Computed values

Calculations on a neutral La monovacancy (next to 3 Pd and 4 Zn) in ZnPdLa₂ (No. 11) (32-atom host supercell) with r2SCAN+rVV10 yield a mean density of states in a window of roughly ±0.4 eV centred on E_F of 0.896 states/eV per atom.
Calculations on the (001) surface of SrMgGe (Pnma) (8.5 Å film) with DFT (r2SCAN) yield an ionization potential of 2.38 eV.
With DFT (PBEsol), we obtain for a neutral Te monovacancy (4-fold site) in sylvanite (AgAuTe₄) (relative to the pure elements, supercell of 24 atoms) an energy of formation of 1.21 eV.
Calculations on the (101) face of Ni₃Fe₂Mn (No. 123) (9.5 Å thick) with DFT (PBEsol) yield a mean density of states in a window of roughly ±0.2 eV centred on E_F of 1.050 states/eV per atom, a spin polarization near the Fermi level of -16.81 % and a largest atomic spin magnetic moment of 3.234 Bohr magnetons.
With TASK, we obtain for a neutral Ba monovacancy in OsBa₂H₆ (No. 225) (36-atom host supercell) a net spin magnetic moment per cell of 2 Bohr magnetons and a largest atomic spin magnetic moment of 0.515 Bohr magnetons.
Calculations on a (110) surface slab of Al₄Co₅Fe (thickness ≈ 8 Å, Zn substituted for the outermost Al) with vdW-DF2 yield a mean density of states in a window of roughly ±0.2 eV centred on E_F of 0.745 states/eV per atom and a largest atomic spin magnetic moment of 2.735 Bohr magnetons.
Calculations on the (100) surface of CaAu2GaAl (I-4m2) (8.3 Å film) with v2-sregTM yield a computed VBM–CBM gap of 0.00 eV.
In experiments on Cr23C6 (Fm-3m), the formation enthalpy is -87.2 kcal/mol (298 K). Calculations on Cr₂₃C₆ (No. 225) with hybrid DFT (HSE06) yield a formation enthalpy of 0.78 eV/atom.
With DFT (r2SCAN), we obtain for a neutral Al monovacancy (14-fold site) in Al₃V₂ (No. 12) (30-atom host supercell, V-rich regime) an energy of formation of 2.42 eV.
With DFT (PBEsol), we obtain for As incorporated on the S sublattice in Ga₂S₂Te (No. 109) (site fraction 1/12) a computed largest spacing between adjacent energy levels near the Fermi level of 1.531 eV and a computed HOMO-LUMO gap of 0.000 eV.
Calculations on Ba8Pd3Cu (R-3m) with SCAN+rVV10 yield a mean density of states in a window of roughly ±0.4 eV centred on E_F of 0.748 states/eV per atom.
Calculations on Bi₂Rb₃Cs₃ (No. 156) with DFT (PBEsol) yield a formation enthalpy of -0.37 eV/atom.